First-principles data

crystal & symmetry & case & functional & remark & result \\
\hline
bare Al(111) & - & ordered monolayer of the carboxylic acid C12H24O3 (R-COOH → RCOO* + ½ H2, R = 11-hydroxyundecyl), 3.63 molecules per nm², 1 per cell & rev-vdW-DF2 & - & number of gauche bonds in the tails 0 per cell; mean number of bonds to the surface 2 per molecule; mean bond length from the molecule's O to the surface's Al 1.92 Å \\
amorphous In$_2$O$_3$ & - & O atom (bonded to 3 In; 3.21 Å from the defect) at an O vacancy with one H 3.3 Å away (charge -1; as H on metal; the missing O was bonded to 3 In; the metals nearest to the vacant site are In at 1.4 Å, In at 1.9 Å, In at 2.3 Å, In at 3.1 Å and In at 3.8 Å) & r2SCAN & such values missed their lab check; a learned potential made the glass; metals trap two of the electrons, and in HSE06 such forms are almost never as stable as charge +1 & quadrupole coupling C_Q of ¹⁷O 4.62 MHz; field-gradient asymmetry η 0.79 \\
hafnium carbide & Fm$\bar{3}$m & vacancy-mediated migration of In, replacing carbon, with a carbon-site vacancy as its partner & optB86b-vdW on r2SCAN geometries & the same calculation in r2SCAN missed its lab check & activation energy of diffusion at a fixed vacancy concentration 3.54 eV \\
added Hf atom in a-W$_2$N & - & atom relaxed after insertion at the largest voids, unweighted mean over sites & r2SCAN & this method missed its lab check; a learned potential made the glass; an estimate, as the glass settled further at some sites; single hops understate the barrier to diffusion & solution energy at the easiest hop's saddle (against bulk Hf) 0.89 eV \\
Al(acac)(CH3) adsorbed on Al/Cu-terminated θ-CuAl2(101) & - & acac: acetylacetonate & optB88-vdW//rev-vdW-DF2 & the same calculation in rev-vdW-DF2 missed its lab check & formation energy (against Al(s), CH4(g), H2O(g) and H2(g)) 2.32 eV \\
hydroxylated monoclinic ZrO$_2$($\bar{1}$11) with 2.3 terminal OH, 2.3 bridging OH and 2.3 H$_2$O per nm² & - & reaction O-H* + Ta(NMe2)5 → O-Ta(NMe2)4* + HNMe2 (first ligand exchange), 1.33 nm² slab cell & r2SCAN+rVV10 & - & length of the new Ta-O bond in the product 2.17 Å \\
C & Fd-3m & Ge on C's site next to O on C's site, charge -1, C1 symmetry, atom: the defect's O, with 1 C and 1 Ge as neighbours & r2SCAN & - & bond angle C-O-Ge 118 degrees \\
zirconium & P6$_3$/mmc & Zr-site Sn at an ⟨a⟩ edge dislocation of the prismatic slip system, slip vector 1/3⟨11-20⟩, slip plane (1$\bar{1}$00), dislocation line parallel to [0001], linear defect density 1 per 10.2 Å & PBEsol & the same calculation in r2SCAN missed its lab check in other metals & binding energy to the dislocation (positive if they attract) 0.22 eV \\
aluminum nitride & - & Zr replacing Al paired with Si replacing Al, lowest-energy configuration for each charge state & HSE06 & not checked against measurements & lowest principal value of the elastic dipole (positive if it expands the crystal) (charge 0) 4.2 eV; middle principal value of the elastic dipole (positive if it expands the crystal) (charge 0) 10.2 eV; highest principal value of the elastic dipole (positive if it expands the crystal) (charge 0) 14.1 eV \\
added Ni atom in a-Zn$_2$SiO$_4$ & - & defect charge 0, ensemble average over cells & r2SCAN & a learned potential made the glass; charge or spin leaves the guest in some cells & Bader charge of Ni (at the transition state of migration) 0.52 e; net spin moment (at the transition state of migration) 1 μB; distance from Ni to its nearest atom (at the transition state of migration) 1.85 Å; strain energy of the glass (at the transition state of migration) 1.08 eV \\
IGZO & P2/m & Sb replacing Ga, Ga and Zn ordered in rows, charge 0, atom: Sb with 5 O at 2.02 to 2.26 Å, part of the defect & HSE06 ΔSCF on r2SCAN geometries & such values missed their lab check, which had only other elements & core-level Sb 3d binding-energy shift (relative to Sb on Ga's site at charge +2) -2.47 eV \\
hafnium silicate & I4$_1$/amd & Ni replacing Hf, Δμ$_i$ = 0 for all elements, relative to the elemental phases & HSE06 & a hybrid suits this metal reservoir poorly; not checked against measurements & formation energy with Fermi level in mid gap 7.93 eV; most stable charge with Fermi level in mid gap -2 e; formation energy with Fermi level at valence band top (charge +2) 11.53 eV; formation energy with Fermi level at valence band top (charge +1) 11.54 eV; formation energy with Fermi level at valence band top (charge -1) 13.55 eV; formation energy with Fermi level at valence band top (charge -2) 15.18 eV \\
corundum (alumina) & - & Te replacing O, total magnetic moment 0 μB for q = 0 and 1 μB for q = -1 & DD-r2SCAN & one charge is never the lowest (negative U); such values missed their lab check & vertical photoionization energy (electron release from charge -1) 3.85 eV; vertical emission energy if radiative (hole capture at charge -1) 6.30 eV \\
bare Rh(111) & - & ordered monolayer of the thiol C11H24S (R-SH → RS* + ½ H2, R = undecyl), 4.02 molecules per nm², 1 per cell & r2SCAN+rVV10 on rev-vdW-DF2 geometries & not checked against measurements & reaction energy per molecule (from the uncoated surface and the gas, negative if favourable) -3.09 eV; work function of the uncoated surface 5.24 eV \\
zirconium carbide & Fm$\bar{3}$m & vacancy-mediated migration of Co, Zr-substitutional, in a pair with V_Zr, rich limits at Δμ$_i$ = 0 or zero vacancy formation energy, whichever is reached first, without other compounds & optB86b-vdW on r2SCAN geometries & the same calculation in r2SCAN missed its lab check; a lower path may be missing; diffusion in real samples may be far faster & activation energy of diffusion with equilibrium vacancies (Zr-rich) 9.54 eV; activation energy of diffusion with equilibrium vacancies (C-rich) 8.35 eV \\
amorphous Ga-Zn-O with Ga:Zn = 1:5 & - & Zn atom (bonded to 4 O; 3.80 Å from the defect) at an O vacancy holding one H (charge -1; as H on metal; the missing O was bonded to 1 Ga and 2 Zn; nearest metals Ga at 1.5 Å, Zn at 1.5 Å, Zn at 1.9 Å, Zn at 3.1 Å and Zn at 3.2 Å) & HSE06 on r2SCAN geometries & such values missed their lab check; a learned potential made the glass; it may ionize in a larger cell; metals trap two of the electrons, and in HSE06 such forms are almost never as stable as charge +1 & quadrupole coupling C_Q of ⁶⁷Zn -20.2 MHz \\
amorphous In-Ga-O with In:Ga = 2:1 & - & In atom (bonded to 6 O; 3.66 Å from the defect) at an O vacancy with one H 4.3 Å away (charge -1; as H on metal; the missing O was bonded to 2 In and 1 Ga; the metals nearest to the vacant site are In at 1.8 Å, In at 2.0 Å, In at 2.2 Å, In at 2.3 Å and In at 3.8 Å) & LAK on r2SCAN geometries & such values missed their lab check, which had only other elements; a learned potential made the glass; it may ionize in a larger cell; metals trap two of the electrons, and in HSE06 such forms are almost never as stable as charge +1; the sign means little, as η is near 1 & quadrupole coupling C_Q of ¹¹⁵In 170 MHz \\
amorphous In-Zn-O with In:Zn = 5:1 & - & O atom (neighbours In at 2.03 Å (which has 5 O), In at 2.08 Å (4 O), In at 2.16 Å (6 O); 3.38 Å from the defect) at an O vacancy holding one H (charge 0; as H on metal; the missing O was bonded to 3 In; nearest metals In at 2.1 Å, In at 2.1 Å, In at 2.2 Å, In at 3.1 Å and Zn at 3.5 Å) & r2SCAN & not checked against measurements; a learned potential made the glass; the structure isn't a minimum in HSE06; it may ionize in a larger cell; this form is never the stable one in HSE06 & isotropic ¹⁷O hyperfine coupling -56.7 MHz; principal ¹⁷O hyperfine value (smallest in size) -36.5 MHz; principal ¹⁷O hyperfine value (middle in size) -37.2 MHz; principal ¹⁷O hyperfine value (largest in size) -96.5 MHz \\
the reaction Ti(CH3)Cl3* + H* → Ti(CH3)Cl2* + HCl* on Si-terminated C54-TiSi2(111) precovered with 17.6 H per nm² & - & 1.36 nm² cell & harmonic transition-state theory on optB88-vdW//rev-vdW-DF2 & the same calculation in rev-vdW-DF2 missed its lab check on clean surfaces' barriers; the surface itself rearranges; the layer rearranges into a higher form than its reference, and a lower one may exist; it may split as it lands; the layer has a lower arrangement that the search missed; the barrier may be far too high, as the path may not begin at the reactant's lowest pose; the search may have missed a lower arrangement of the layer; may include a further rebuilding of the surface; may be too fast, as any rise to the separated fragments isn't counted & log10 of the forward rate constant in s⁻¹ (200 °C, per site at unit coverages) -18.2; log10 of the forward rate constant in s⁻¹ (300 °C, per site at unit coverages) -12.5; log10 of the forward rate constant in s⁻¹ (400 °C, per site at unit coverages) -8.5 \\
titanium diboride & P6/mmm & AlB$_2$ structure, under uniaxial tensile stress along [10$\bar{1}$0] & r2SCAN & - & transverse strain (perpendicular to the load and to [-12-10], at 15% tensile strain) -3.0 %; transverse strain (perpendicular to the load and to [-12-10], at 16.2% tensile strain) -3.3 %; transverse strain (perpendicular to the load and to [-12-10], at 17.5% tensile strain) -3.7 % \\
4H-SiC & P63mc & Si on C's site next to a vacancy of C, on the quasi-cubic site of C and the quasi-cubic site of C, net spin 1 μB at charge -1 and 0 μB at charge -2 & HISS & the same atoms are lower as another defect; it has rearranged away from the named sites; such values missed their lab check & relaxation energy (charge -1, from the geometry of charge -2) 0.60 eV; relaxation energy (charge -2, from the geometry of charge -1) 0.98 eV \\
Si dangling bond with two Si and one O back bonds near the Si(001)/HfO$_2$ interface & - & 0.4 Å into the Si from interface 1, the upper (001) face of Si against HfO2, total charge 0, reaction: Si-H → bare Si + H in a nearby bond & r2SCAN + harmonic transition-state theory & one path at one site in one model; only H's modes are counted, with one too many at the saddle; no tunnelling; the same calculation in HSE06 missed its lab check & kinetic isotope effect on the forward rate, hydrogen over deuterium (at 125 °C) 1.4; kinetic isotope effect on the forward rate, hydrogen over deuterium (at 400 °C) 1.2 \\
InAl7N8 & Cm & interstitial Mn, an ordered alloy, with the pure elements as reservoirs & rev-vdW-DF2 with HSE06 band edges & a lower state may be missing; not checked against measurements & formation energy with Fermi level in mid gap 4.77 eV; most stable charge with Fermi level in mid gap 2 e \\
CoSi2 & Fm-3m & Ga migration by the vacancy mechanism, on Si's site, paired with a vacancy of Si & PBEsol on r2SCAN geometries & the same calculation in r2SCAN missed its lab check; a structure wasn't relaxed in its final electronic state; a saddle isn't fully relaxed; an upper bound & activation energy of diffusion at a fixed vacancy concentration 1.52 eV \\